We ran DFT-r2SCAN on Al3Ni2 in P-3m1, trigonal (D5₁₃ structure, (11-20)[0001] shear, all other stress components relaxed) (remark: the indices depend on the axes' setting, which may be turned 180° about c from the usual one) and found that its strain energy (at 19.2% shear strain) is 139.7 meV/atom and its strain energy (at 21% shear strain) is 161.9 meV/atom.
We ran DFT-r2SCAN on RuAl in Pm-3m (in tension along [210], other stresses relaxed) (remark: past the first instability in r2SCAN) and found that its strain energy (at 17.5% tensile strain) is 250.4 meV/atom, its strain energy (at 19.1% tensile strain) is 287.0 meV/atom, its strain energy (at 19.7% tensile strain) is 301.0 meV/atom, its strain energy (at 20% tensile strain) is 309.3 meV/atom, its strain energy (at 20.6% tensile strain) is 323.7 meV/atom and its strain energy (at 21.2% tensile strain) is 336.8 meV/atom.
We ran DFT-r2SCAN on Ti5Si3 in P63/mcm (Mn5Si3-type structure, in tension along [10-10], other stresses relaxed) and found that its strain energy (at 15% tensile strain) is 208.3 meV/atom and its strain energy (at 17.5% tensile strain) is 269.0 meV/atom.
When ZrO2 in P42/nmc, tetragonal (tetragonal phase, pulled along [100] with every other stress component zero) is calculated with DFT-r2SCAN (remark: past the first instability in r2SCAN), the strain energy (at 32.5% tensile strain) is 431.6 meV/atom, the strain energy (at 35% tensile strain) is 479.2 meV/atom, the strain energy (at 37.5% tensile strain) is 526.6 meV/atom and the strain energy (at 40% tensile strain) is 573.3 meV/atom.
We ran DFT-r2SCAN on Al2Cu in I4/mcm, tetragonal (C16 crystal, stretched in the [110] direction, cell otherwise free to relax) (remark: the structure may change to another form before the highest stress; past the first instability in r2SCAN) and found that its strain energy (at 15% tensile strain) is 112.9 meV/atom, its strain energy (at 17.5% tensile strain) is 140.7 meV/atom, its strain energy (at 20% tensile strain) is 168.2 meV/atom, its strain energy (at 22.5% tensile strain) is 196.7 meV/atom, its strain energy (at 25% tensile strain) is 226.2 meV/atom and its strain energy (at 26.2% tensile strain) is 240.9 meV/atom.
We ran r²SCAN+rVV10 on WSe2 in P63/mmc (2H polytype, in tension along [10-10], other stresses relaxed) and found that its strain energy (at 30% tensile strain) is 610.0 meV/atom and its strain energy (at 32.5% tensile strain) is 678.6 meV/atom.
When Co in P63/mmc (in uniaxial strain normal to (11-20), lateral lattice held) is calculated with DFT-PBEsol (remark: past the first instability in PBEsol), the strain energy (at 48% tensile strain) is 870.5 meV/atom, the strain energy (at 49.5% tensile strain) is 904.3 meV/atom, the strain energy (at 50.2% tensile strain) is 921.3 meV/atom, the strain energy (at 51% tensile strain) is 938.4 meV/atom, the strain energy (at 54% tensile strain) is 1006.0 meV/atom and the strain energy (at 57% tensile strain) is 1073.3 meV/atom.
When Al3Sc in Pm-3m (L12 structure, in shear on (110) along [1-10], other stresses relaxed) is calculated with DFT-r2SCAN, the strain energy (at 19.2% shear strain) is 134.0 meV/atom and the strain energy (at 21% shear strain) is 153.7 meV/atom.
We ran DFT-r2SCAN on HfSi2 in Cmcm, orthorhombic (C49 structure with c < a < b, stretched along [001], all other stresses fully relaxed) and found that its strain energy (at 1% tensile strain) is 1.3 meV/atom, its strain energy (at 2.5% tensile strain) is 7.8 meV/atom, its strain energy (at 5% tensile strain) is 29.7 meV/atom, its strain energy (at 7.5% tensile strain) is 61.9 meV/atom and its strain energy (at 10% tensile strain) is 101.1 meV/atom.
We ran DFT-r2SCAN on SnO2 in P42/mnm, tetragonal (rutile-type structure, shear on (001) along [010], other stresses relaxed) and found that its strain energy (at 1.4% shear strain) is 0.7 meV/atom, its strain energy (at 3.5% shear strain) is 4.6 meV/atom, its strain energy (at 7% shear strain) is 18.3 meV/atom, its strain energy (at 10.5% shear strain) is 41.1 meV/atom, its strain energy (at 14% shear strain) is 72.3 meV/atom and its strain energy (at 17.5% shear strain) is 111.6 meV/atom.
When AlCo in Pm-3m, cubic (hydrostatic tensile loading) is calculated with DFT-r2SCAN (remark: run without spin, though a magnetic state lies lower at the highest stress), the strain energy (at 0.8% mean linear strain) is 3.6 meV/atom, the strain energy (at 2% mean linear strain) is 23.1 meV/atom, the strain energy (at 4% mean linear strain) is 87.8 meV/atom, the strain energy (at 6% mean linear strain) is 186.4 meV/atom, the strain energy (at 8% mean linear strain) is 312.5 meV/atom and the strain energy (at 10% mean linear strain) is 459.9 meV/atom.